perovskite bismuth indate (space group No. 33) by r2SCAN => formation energy from the elements -1.6 eV per atom
Au₄Cu₂Zn₃ (space group No. 12) by r2SCAN+SOC (remark: doubtful: it includes the strain energy of another functional's geometry) => formation energy from the elements -0.2 eV per atom
Sn4Hg2S3Te3 (space group Pm) by r2SCAN => formation energy from the elements -0.3 eV per atom
Au3Ag2In4 (space group P3m1) by HSE06 (remark: doubtful: it includes the strain energy of another functional's geometry) => formation energy from the elements -0.2 eV per atom
ScBiSb₂Se₆ (space group No. 8), atomically thin sheet, 1 layer by MACE-MPA-0+D3(BJ) (machine-learned potential) => formation energy from the elements -0.6 eV per atom
TaCoTe5 (space group Cmcm), sheet, 1 layer by MS-B86bl (remark: doubtful: it includes the strain energy of another functional's geometry) => formation energy from the elements -0.3 eV per atom
MoRu₂Co (space group No. 187) by PBEsol => formation energy from the elements 0.1 eV per atom
InAlGaP₃ (space group No. 8) by PBEsol => formation energy from the elements -0.2 eV per atom
InI₂ (indium diiodide) (space group No. 52) by PET-OMAD-S (machine-learned potential) => formation energy from the elements -0.6 eV per atom
PdRhSe₃ (space group No. 148) by r2SCAN => formation energy from the elements -0.4 eV per atom
Y₂CuSe (space group No. 63) by r2SCAN+D3(BJ) => formation energy from the elements -1.2 eV per atom
BaCu₂Ga₅ (space group No. 71) by r2SCAN+SOC (remark: doubtful: it includes the strain energy of another functional's geometry) => formation energy from the elements -0.3 eV per atom
Sc₆Pd₂Ga₃Sn (space group No. 107) by SevenNet-l3i5 (machine-learned potential) => formation energy from the elements -0.7 eV per atom
ordered Al₀.₂₅Ga₀.₇₅P₀.₂₅As₀.₅Sb₀.₂₅ (space group No. 1) by PBEsol => formation energy from the elements -0.3 eV per atom
B₃P₂N (space group No. 63) by rev-vdW-DF2 => formation energy from the elements -0.3 eV per atom
Ta2Te8ICl (space group P1) by r2SCAN+D3(BJ) => formation energy from the elements -0.4 eV per atom
YLu₃Zn₄P₄O₄ (space group No. 6) by r2SCAN => formation energy from the elements -2.1 eV per atom
TiNb₂Si₅Ge (space group No. 5) by r2SCAN => formation energy from the elements -0.5 eV per atom
ordered Bi₂S₂.₅Se₀.₅ (space group No. 12) by r2SCAN => formation energy from the elements -0.3 eV per atom
PdTeSe (space group No. 11) by PET-OMat-S (machine-learned potential) => formation energy from the elements -0.3 eV per atom
YMoN₃ (space group No. 40) by HSE06 => formation energy from the elements -0.9 eV per atom
ordered Hf₀.₇₅Ti₀.₂₅S₀.₇₅Se₁.₂₅ (space group No. 6), atomically thin sheet, 1 layer by PET-MAD-S 1.6+D3(BJ) (machine-learned potential) => formation energy from the elements -1.5 eV per atom
Mg₂SiO₄ (magnesium orthosilicate) (space group No. 164) by r2SCAN => formation energy from the elements -3.0 eV per atom [experiment: Mg2SiO4 (forsterite, Pnma): formation enthalpy = -2174.4 kJ/mol (298 K, assessed for consistency with phase equilibria)]
ordered CuInSe₀.₅S₁.₅ (space group No. 5) by r2SCAN => formation energy from the elements -0.6 eV per atom